DFT-r2SCAN run on Ag₅La [No. 191] finished: states at the Fermi level per eV per atom of its element (La 5d) = 1.24, states at the Fermi level per eV per atom of its element (La 4f) = 0.097, states at the Fermi level per eV per atom of its element (Ag 4d) = 0.050
DFT-r2SCAN run on In₃BaGe [No. 107] finished: states at the Fermi level per eV per atom of its element (Ba 5d) = 0.21, states at the Fermi level per eV per atom of its element (In 5s) = 0.054, states at the Fermi level per eV per atom of its element (In 5p) = 0.17, states at the Fermi level per eV per atom of its element (Ge 4s) = 0.059, states at the Fermi level per eV per atom of its element (Ge 4p) = 0.15
DFT-r2SCAN run on ZnPd₄Mn₃ [No. 139] finished: states at the Fermi level per eV per atom of its element (Mn 3d) = 0.078, states at the Fermi level per eV per atom of its element (Pd 4d) = 0.040, states at the Fermi level per eV per atom of its element (Zn 3d) = 0.002
DFT-r2SCAN run on ordered YAlSn₀.₅Si₀.₅ [No. 38] finished: states at the Fermi level per eV per atom of its element (Y 4d) = 0.38, states at the Fermi level per eV per atom of its element (Al 3p) = 0.10, states at the Fermi level per eV per atom of its element (Sn 5s) = 0.015, states at the Fermi level per eV per atom of its element (Sn 5p) = 0.25, states at the Fermi level per eV per atom of its element (Si 3p) = 0.21
r2SCAN+rVV10 run on PtKCl₆ [No. 15] finished: states at the Fermi level per eV per atom of its element (Pt 5d) = 0.77, states at the Fermi level per eV per atom of its element (Cl 3p) = 0.59
DFT-r2SCAN run on Mn₃Zr₂Ge [No. 194] finished: states at the Fermi level per eV per atom of its element (Zr 4d) = 0.57, states at the Fermi level per eV per atom of its element (Mn 3d) = 0.45, states at the Fermi level per eV per atom of its element (Ge 4s) = 0.011, states at the Fermi level per eV per atom of its element (Ge 4p) = 0.17
DFT-r2SCAN run on SnGaPd₆Sr₂ [No. 12] finished: states at the Fermi level per eV per atom of its element (Sr 4d) = 0.17, states at the Fermi level per eV per atom of its element (Pd 4d) = 0.18, states at the Fermi level per eV per atom of its element (Ga 4s) = 0.042, states at the Fermi level per eV per atom of its element (Ga 4p) = 0.44, states at the Fermi level per eV per atom of its element (Sn 5s) = 0.041, states at the Fermi level per eV per atom of its element (Sn 5p) = 0.54
DFT-r2SCAN run on ordered ScPtIn₁.₅Ga₀.₅ [No. 8] finished: states at the Fermi level per eV per atom of its element (Sc 3d) = 0.73, states at the Fermi level per eV per atom of its element (Pt 5d) = 0.15, states at the Fermi level per eV per atom of its element (In 5s) = 0.022, states at the Fermi level per eV per atom of its element (In 5p) = 0.25, states at the Fermi level per eV per atom of its element (Ga 4s) = 0.027, states at the Fermi level per eV per atom of its element (Ga 4p) = 0.22